DFT results

NiAl14 [P42/mnm]; DFT-r2SCAN; volume: 15.6 A^3/atom
orthorhombic lithium tetrahydridoborate; DFT-r2SCAN; volume: 8.6 A^3/atom
Pd-In-Bi compound PdIn6Bi2 [No. 189]; r2SCAN+rVV10; volume: 26.1 A^3/atom
Ti5Mn4In [P4/mmm]; DFT-r2SCAN; volume: 14.7 A^3/atom
LaAu2In3 [C2/m]; DFT-r2SCAN; volume: 24.2 A^3/atom
Ba-Mg-Au-Sn compound BaMgAu2Sn [No. 119]; DFT-r2SCAN; volume: 25.6 A^3/atom
calcium cadmium neptunium oxide (CaCd2NpO6) [No. 146]; r2SCAN+U; volume: 14.1 A^3/atom
barium silver zirconium bromide (BaAg2ZrBr8) [No. 2]; r2SCAN+rVV10; volume: 31.2 A^3/atom
calcium aluminum silicide (Ca2Al3Si4) [No. 36]; DFT-r2SCAN; volume: 18.6 A^3/atom
C14H8N6Ni2 [No. 15]; r2SCAN+rVV10; volume: 10.5 A^3/atom
cesium sodium plutonium oxide (Cs3NaPu2O9) [No. 164]; DFT-r2SCAN; volume: 17.4 A^3/atom
La-Mg compound La4Mg [No. 139]; DFT-r2SCAN; volume: 35.8 A^3/atom